formula, case, theory, remark, result
amorphous In-Ga-Zn oxide (In:Ga:Zn = 1:2:1), "Zn atom (bonded to 5 O; to 4 O without the defect; 3.95 Å from the defect) at an O vacancy holding two H (charge 0; as two H on metals; the missing O was bonded to 1 In, 2 Ga and 1 Zn; nearest metals Zn at 1.9 Å, Ga at 2.0 Å, In at 2.2 Å, Ga at 3.0 Å and Ga at 3.2 Å)", r2SCAN, such values missed their lab check; a learned potential made the glass; includes a lasting rearrangement of the glass, quadrupole coupling C_Q of ⁶⁷Zn -19.7 MHz; field-gradient asymmetry η 0.73
gaseous MoH(CO), name: carbonylhydridomolybdenum, ωB97M-V//ωB97X-D3(BJ), -, electronic energy of the quartet relative to the sextet 0.20 eV